DFT results

We ran r²SCAN on NaPtPaSe₃ in Cmcm and found that its theoretical smallest direct gap is 0.57 eV and its theoretical band gap with SOC is 0.32 eV.
When CsRbPb2F6 in Amm2 is calculated with HSE06, the theoretical smallest direct gap is 4.81 eV, the theoretical band gap with SOC is 4.05 eV and the theoretical direct gap Eg,dir with spin-orbit coupling included is 4.07 eV.
When KCd₄AsP₂ in R3̄m is calculated with HSE06, the theoretical smallest direct gap is 0.56 eV, the theoretical band gap with SOC is 0.49 eV and the theoretical direct gap Eg,dir with spin-orbit coupling included is 0.49 eV.
When LiP₅ in Pna2₁ is calculated with HSE06, the theoretical smallest direct gap is 1.98 eV and the theoretical band gap with SOC is 1.97 eV.